First-principles data

NiAl (nickel monoaluminide), slab model of the (110) surface, ~12 Å thick, outermost Al replaced by Cu; DFT-PBE; density of states within about 0.2 eV of the Fermi level: 0.546 states/eV per atom